DFT results

WRu3O8 (space group P2/m, no. 10) was studied in r2SCAN, where its minimum distance from O to its nearest neighbors equals 1.897 Å and its distance from O to its farthest first-shell neighbor equals 2.077 Å.